{"formula": "Al₃ScO₆", "sg": "R3", "xc": "MACE-MPA-0+D3(BJ) (machine-learned potential)", "elastic stiffness coefficient c44 [GPa]": 112.5, "Poisson's ratio (Hill)": 0.267, "polycrystalline longitudinal sound velocity [km s⁻¹]": 9.612, "polycrystalline transverse sound velocity [km s⁻¹]": 5.416, "Debye temperature (elastic) [K]": 854.3}
{"formula": "Ga₄In₂Au₃", "sg": "P3̄m1", "xc": "MACE-MPA-0 (machine-learned potential)", "elastic stiffness coefficient c44 [GPa]": 11.26}
{"formula": "AlInY₂O₆", "sg": "R3", "xc": "MACE-MPA-0 (machine-learned potential)", "elastic stiffness coefficient c44 [GPa]": 68.29, "max. Γ phonon freq. (computed cell) [cm⁻¹]": 606.5, "Poisson's ratio (Hill)": 0.315, "polycrystalline longitudinal sound velocity [km s⁻¹]": 6.757, "polycrystalline transverse sound velocity [km s⁻¹]": 3.510, "Debye temperature (elastic) [K]": 500.9}
{"formula": "SnSi2Ge3", "sg": "I-4m2", "xc": "MACE-MPA-0 (machine-learned potential)", "elastic stiffness coefficient c44 [GPa]": 33.75, "Poisson's ratio (Hill)": 0.308, "Vickers hardness predicted by an empirical model [GPa]": 4.251, "polycrystalline longitudinal sound velocity [km s⁻¹]": 4.717, "polycrystalline transverse sound velocity [km s⁻¹]": 2.486, "Debye temperature (elastic) [K]": 287.4}
{"formula": "DyLaRu6B4", "sg": "P6/mmm", "xc": "MACE-MPA-0 (machine-learned potential)", "elastic stiffness coefficient c44 [GPa]": 60.11}
{"formula": "CoAuCu2Sn4", "sg": "P3m1", "xc": "PET-OMat-S (machine-learned potential)", "elastic stiffness coefficient c44 [GPa]": 39.80}
{"formula": "NbNaSeS", "sg": "P6̄m2", "xc": "PET-MAD-S 1.6 (machine-learned potential)", "elastic stiffness coefficient c44 [GPa]": 39.26, "Poisson's ratio (Hill)": 0.236, "polycrystalline longitudinal sound velocity [km s⁻¹]": 5.180, "polycrystalline transverse sound velocity [km s⁻¹]": 3.044, "Debye temperature (elastic) [K]": 375.8}
{"formula": "Ni₂Pt₂Fe", "sg": "R3̄m", "xc": "MACE-MPA-0 (machine-learned potential)", "elastic stiffness coefficient c44 [GPa]": 51.86, "Poisson's ratio (Hill)": 0.363, "polycrystalline longitudinal sound velocity [km s⁻¹]": 4.662, "polycrystalline transverse sound velocity [km s⁻¹]": 2.164, "Debye temperature (elastic) [K]": 305.4}
{"formula": "Ga₅P₂As₂Sb", "sg": "I4̄m2", "xc": "PET-OMat-S (machine-learned potential)", "elastic stiffness coefficient c44 [GPa]": 48.49, "Poisson's ratio (Hill)": 0.236, "Vickers hardness predicted by an empirical model [GPa]": 5.842, "polycrystalline longitudinal sound velocity [km s⁻¹]": 4.845, "polycrystalline transverse sound velocity [km s⁻¹]": 2.847, "Debye temperature (elastic) [K]": 326.9}
{"formula": "CoFeCrScO₆", "sg": "R3", "xc": "DFT-PBEsol", "elastic stiffness coefficient c44 [GPa]": 103.8, "max. Γ phonon freq. (computed cell) [cm⁻¹]": 588.7, "maximum spin magnetic moment on a single atom [μ_B]": 3.634, "enthalpy of mixing ΔH_mix from the R3 end members Cr₂FeCoO₆ and Sc₂FeCoO₆ [meV atom⁻¹]": -4.722}
{"formula": "SnPb₂S₂Te", "sg": "P3m1", "xc": "PET-MAD-S 1.6 (machine-learned potential)", "elastic stiffness coefficient c44 [GPa]": 38.26, "Poisson's ratio (Hill)": 0.292, "polycrystalline longitudinal sound velocity [km s⁻¹]": 3.400, "polycrystalline transverse sound velocity [km s⁻¹]": 1.844, "Debye temperature (elastic) [K]": 200.2}
{"formula": "In2SeS", "sg": "P63mc", "xc": "MACE-MPA-0+D3(BJ) (machine-learned potential)", "elastic stiffness coefficient c44 [GPa]": 14.52}
{"formula": "Zn₅SeTe₄", "sg": "R3m", "xc": "PET-MAD-S 1.6 (machine-learned potential)", "elastic stiffness coefficient c44 [GPa]": 22.07, "Poisson's ratio (Hill)": 0.283, "polycrystalline longitudinal sound velocity [km s⁻¹]": 3.840, "polycrystalline transverse sound velocity [km s⁻¹]": 2.113, "Debye temperature (elastic) [K]": 232.8}
{"formula": "BiSbScFeO₆", "sg": "R3", "xc": "SevenNet-0 (machine-learned potential)", "elastic stiffness coefficient c44 [GPa]": 24.36, "max. Γ phonon freq. (computed cell) [cm⁻¹]": 617.9, "enthalpy of mixing ΔH_mix from the R3 end members Bi₂ScFeO₆ and Sb₂ScFeO₆ [meV atom⁻¹]": 0.037, "Poisson's ratio (Hill)": 0.253, "polycrystalline longitudinal sound velocity [km s⁻¹]": 3.814, "polycrystalline transverse sound velocity [km s⁻¹]": 2.193}
{"formula": "Al₄CoRh₂Ru", "sg": "P4mm", "xc": "PET-OMat-S (machine-learned potential)", "elastic stiffness coefficient c44 [GPa]": 112.1, "Poisson's ratio (Hill)": 0.258, "polycrystalline longitudinal sound velocity [km s⁻¹]": 6.613, "polycrystalline transverse sound velocity [km s⁻¹]": 3.778, "Debye temperature (elastic) [K]": 530.5}
{"formula": "CsLiBrCl", "sg": "P4/nmm", "xc": "PET-OMat-S (machine-learned potential)", "elastic stiffness coefficient c44 [GPa]": 5.01, "max. Γ phonon freq. (computed cell) [cm⁻¹]": 374.4, "enthalpy of mixing ΔH_mix from the P4/nmm end members CsLiBr₂ and CsLiCl₂ [meV atom⁻¹]": 10.18, "Poisson's ratio (Hill)": 0.322}
{"formula": "AlGa₂ScO₆", "sg": "R3", "xc": "DFT-PBEsol", "elastic stiffness coefficient c44 [GPa]": 89.14, "max. Γ phonon freq. (computed cell) [cm⁻¹]": 674.9, "Poisson's ratio (Hill)": 0.303, "polycrystalline longitudinal sound velocity [km s⁻¹]": 8.099, "polycrystalline transverse sound velocity [km s⁻¹]": 4.302, "Debye temperature (elastic) [K]": 666.2}
{"formula": "In₂PSb", "sg": "P3m1", "xc": "DFT-PBE", "remark": "doubtful", "elastic stiffness coefficient c44 [GPa]": 19.00, "Poisson's ratio (Hill)": 0.283, "Vickers hardness predicted by an empirical model [GPa]": 3.389, "polycrystalline longitudinal sound velocity [km s⁻¹]": 3.821, "polycrystalline transverse sound velocity [km s⁻¹]": 2.100, "Debye temperature (elastic) [K]": 221.4}
{"formula": "NiFeMn", "sg": "I4mm", "xc": "MACE-MPA-0 (machine-learned potential)", "elastic stiffness coefficient c44 [GPa]": 117.0, "Poisson's ratio (Hill)": 0.227, "polycrystalline longitudinal sound velocity [km s⁻¹]": 5.083, "polycrystalline transverse sound velocity [km s⁻¹]": 3.021, "Debye temperature (elastic) [K]": 442.4}
{"formula": "PbSi₂Ge₃", "sg": "P3m1", "xc": "PET-OMat-S (machine-learned potential)", "elastic stiffness coefficient c44 [GPa]": 27.09}
{"formula": "Cr₇W₆", "sg": "R3̄m", "xc": "PET-OMat-S (machine-learned potential)", "elastic stiffness coefficient c44 [GPa]": 57.39, "Poisson's ratio (Hill)": 0.368, "polycrystalline longitudinal sound velocity [km s⁻¹]": 5.007, "polycrystalline transverse sound velocity [km s⁻¹]": 2.291, "Debye temperature (elastic) [K]": 320.6}
{"formula": "MoWSb₂", "sg": "P6̄m2", "xc": "PET-OMat-S (machine-learned potential)", "elastic stiffness coefficient c44 [GPa]": 125.1, "Poisson's ratio (Hill)": 0.283, "polycrystalline longitudinal sound velocity [km s⁻¹]": 4.747, "polycrystalline transverse sound velocity [km s⁻¹]": 2.610, "Debye temperature (elastic) [K]": 318.5}
{"formula": "Sn₃ZrHfS₅Se₅", "sg": "P3m1", "xc": "PET-OMat-S+D3(BJ) (machine-learned potential)", "elastic stiffness coefficient c44 [GPa]": 9.39, "max. Γ phonon freq. (computed cell) [cm⁻¹]": 327.6, "enthalpy of mixing ΔH_mix from the P3m1 end members Zr₂Sn₃S₅Se₅ and Hf₂Sn₃S₅Se₅ [meV atom⁻¹]": 0.997}
{"formula": "CdPbTe₂", "sg": "R3m", "xc": "PET-OMat-S+D3(BJ) (machine-learned potential)", "elastic stiffness coefficient c44 [GPa]": 5.09}